Calculated properties

1. Na6Si2O7 (space group C2/m): GGA-PBEsol theoretical band gap 2.6 eV
2. Mg3S2Te (space group P-3m1, trigonal), uniaxially strained by -3% along [11-20]: HSE06 theoretical band gap 0.5 eV
3. GeSnO4 (space group C2, monoclinic): HSE06 theoretical band gap 4.3 eV
4. Ni2YbAs2 (space group I4/mmm, tetragonal), (100) in-plane biaxial strain of +2%, no out-of-plane cell relaxation: HSE06 theoretical band gap 0.0 eV